Crystal; Case; Theory; Remark; Result
α-cristobalite SiO₂(101) with a single-silanol density of 4.9 nm⁻²; "reaction Al-O-H* + GaMe3 → Al-O-GaMe2* + CH4 (next cycle's ligand exchange; following O-H* + AlMe3 → O-AlMe2* + CH4 and then O-AlMe2* + H2O → O-AlMe(OH)* + CH4 and then O-AlMe(OH)* + H2O → O-Al(OH)2* + CH4; the grafted Al is bonded to one O and one OH of the surface), lateral cell size 1.63 nm²"; HSE06-D3(BJ)//r2SCAN+rVV10; "the reference surface relaxed to a lower form; the starting fragment isn't quite the equation's"; "calculated initial band gap E_g of the thin slab with its surface states 7.18 eV; highest occupied level of the slab relative to the vacuum level before the reaction -8.50 eV; slab LUMO energy relative to vacuum before the reaction step -1.32 eV; calculated thin-slab E_g at the TS including surface states 6.13 eV; calculated final-state band gap E_g of the thin slab (with surface states, without any gas-phase product) 6.29 eV; highest occupied level of the slab relative to the vacuum level after the reaction and removal of any gaseous product -7.36 eV"
amorphous Si₃N₄ with F and NH surface densities of 4.3 and 4.3 nm⁻², respectively; etch step (*N)2(*NH)SiF + COF2(g) → (*N)2SiF2 + *NH(COF) (COF2 breaking the Si-N back bond (to *NH)), fourfold-coordinated Si, initially 1.59 Å from F and 1.69/1.80/1.84 Å from its N neighbors, 1.69 Å bond dissociates, 1.16 nm² simulation cell; HSE06-D3(BJ)//r2SCAN+rVV10; "one patch of a glass that a learned potential made; one site of one small amorphous model; the surface is metastable, as it has a lower form"; "calculated energy gap E_g of the thin slab with its surface states prior to the reaction 4.97 eV; highest occupied level of the slab relative to the vacuum level before reaction -6.93 eV; lowest unoccupied level of the slab relative to the vacuum level before reaction -1.96 eV"